GGA-PBEsol run on Ta2AsP in P-6m2, neutral P vacancy, 36-atom cell finished: mean outward displacement of first-shell atoms from the defect site = 0.000 Å, largest displacement of a host atom = 0.030 Å
GGA-PBEsol run on Sn3SeTe2 in P-3m1, #164, neutral missing Sn atom (next to 6 Te), 24-atom cell finished: mean outward displacement of first-shell atoms from the defect site = -0.063 Å, largest displacement of a host atom = 0.198 Å
GGA-PBEsol run on SnGeO4 in Cmmm, #65, neutral missing Ge atom, 24-atom cell finished: mean outward displacement of first-shell atoms from the defect site = 0.136 Å, largest displacement of a host atom = 0.231 Å
GGA-PBEsol run on CsMnCl3 in R3m, neutral Mn vacancy (site 3 of 3), 30-atom cell finished: mean outward displacement of first-shell atoms from the defect site = 0.129 Å, largest displacement of a host atom = 0.216 Å
GGA-PBE run on OsFeNi6 in C2/m, neutral Ni vacancy (next to 2 Fe, 8 Ni and 2 Os), 32-atom cell finished: mean outward displacement of first-shell atoms from the defect site = -0.037 Å, largest displacement of a host atom = 0.065 Å
GGA-PBE run on WC-type NbN in P-6m2, #187, neutral missing Nb atom, under -0.8% of biaxial strain in the (0001) plane, 36-atom cell finished: mean outward displacement of first-shell atoms from the defect site = 0.108 Å, largest displacement of a host atom = 0.157 Å
GGA-PBEsol run on Ga5AlN6 (gallium aluminum nitride) in Cm, #8, neutral antisite Al on the Ga sublattice (site 3 of 5), 24-atom cell finished: mean outward displacement of first-shell atoms from the defect site = -0.042 Å, largest displacement of a host atom = 0.046 Å
GGA-PBEsol run on HfZr3C4 in P4/mmm, neutral Zr vacancy (site 2 of 2), 32-atom cell finished: mean outward displacement of first-shell atoms from the defect site = 0.089 Å, largest displacement of a host atom = 0.095 Å